r²SCAN+D3(BJ)-ATM run on orthorhombic sodium bismuth titanate (Imm2) finished: formation energy from the elements = -2.66 eV atom⁻¹
PBEsol run on orthorhombic Mo4SiCN2 (Pmm2) finished: formation energy from the elements = -0.22 eV atom⁻¹
r2SCAN run on monoclinic Sc2Al2GeO8 (C2/m) finished: formation energy from the elements = -3.05 eV atom⁻¹
r²SCAN+D3(BJ) run on ringwoodite (magnesium orthosilicate) (remark: doubtful: it includes the strain energy of another functional's geometry) finished: formation energy from the elements = -3.08 eV atom⁻¹; vs experiment: formation enthalpy = -2127 kJ/mol (ringwoodite, 298 K)
PET-OMat-S (machine-learned potential) run on rhombohedral Y2MoAl3 (R-3m) finished: formation energy from the elements = -0.39 eV atom⁻¹
r²SCAN+D3(BJ)+SOC run on TaPt2S3Te2Se (Cm) (remark: doubtful: it includes the strain energy of another functional's geometry) finished: formation energy from the elements = -0.55 eV atom⁻¹
r²SCAN+rVV10 run on orthorhombic CaLaRuNi (Amm2) (remark: doubtful: it includes the strain energy of another functional's geometry) finished: formation energy from the elements = -0.06 eV atom⁻¹
WC run on CaMg2WO6 (R3) finished: formation energy from the elements = -2.66 eV atom⁻¹
rev-vdW-DF2 run on orthorhombic InAl4N5 (Imm2) (remark: doubtful: it includes the strain energy of another functional's geometry) finished: formation energy from the elements = -1.23 eV atom⁻¹
PET-OMat-S+D3(BJ) (machine-learned potential) run on monoclinic BiPSe2I2 (Pm) finished: formation energy from the elements = -0.35 eV atom⁻¹
optB88-vdW run on CaAg4Sb2 (R-3m) finished: formation energy from the elements = -0.26 eV atom⁻¹
LDA run on orthorhombic CsNa5H4F2 (Cmmm) finished: formation energy from the elements = -1.13 eV atom⁻¹
PET-OMAD-S (machine-learned potential) run on La6TlIn3 (Pmm2) finished: formation energy from the elements = -0.48 eV atom⁻¹
rMS-RPBEl run on cubic CuAg3 (Pm-3m) finished: formation energy from the elements = 0.07 eV atom⁻¹
HSE06 run on tetragonal Mo6IrCu (P4/mmm) (remark: doubtful: it includes the strain energy of another functional's geometry) finished: formation energy from the elements = 0.19 eV atom⁻¹
r2SCAN run on tetragonal Sc4GaN5 (I4/m) finished: formation energy from the elements = -1.75 eV atom⁻¹
r2SCAN run on CaZnOS (P63mc) finished: formation energy from the elements = -2.10 eV atom⁻¹
PBEsol run on rhombohedral Au2LiZn4 (R-3m) finished: formation energy from the elements = -0.27 eV atom⁻¹
r2SCAN run on cubic Au7Zn (Fm-3m) finished: formation energy from the elements = -0.06 eV atom⁻¹
PET-MAD-S 1.6 (machine-learned potential) run on orthorhombic MgIrZn (Amm2) finished: formation energy from the elements = -0.36 eV atom⁻¹
PBEsol run on trigonal Pb3Sn3S4Se2 (P3m1) finished: formation energy from the elements = -0.51 eV atom⁻¹
LDA run on tetragonal Mo2Si (I4/mcm) finished: formation energy from the elements = -0.34 eV atom⁻¹
HSE06 run on trigonal MgTlAsCl6 (P312) finished: formation energy from the elements = -1.21 eV atom⁻¹
vdW-DF-cx run on TiNbGaAl (Pmmm) finished: formation energy from the elements = -0.41 eV atom⁻¹
r2SCAN run on orthorhombic LaAuS2 (Pnnm) finished: formation energy from the elements = -1.62 eV atom⁻¹
rVV10 run on trigonal W3SnS7Se (P3m1) finished: formation energy from the elements = -0.59 eV atom⁻¹
WC run on orthorhombic Ga4AlSb3As2 (Imm2) (remark: doubtful: it includes the strain energy of another functional's geometry) finished: formation energy from the elements = -0.19 eV atom⁻¹
PET-OMat-S (machine-learned potential) run on trigonal B6PAs3Sb2 (P3m1) finished: formation energy from the elements = 0.16 eV atom⁻¹
PBEsol run on SiGeO4 (P21212) finished: formation energy from the elements = -2.20 eV atom⁻¹
WC run on trigonal Ti3TaZn2 (P-3m1) finished: formation energy from the elements = -0.10 eV atom⁻¹
LDA run on BaZnTiSe4 (P4/nbm) finished: formation energy from the elements = -1.23 eV atom⁻¹
PET-OMat-S (machine-learned potential) run on HfMo4 (R-3m) finished: formation energy from the elements = -0.06 eV atom⁻¹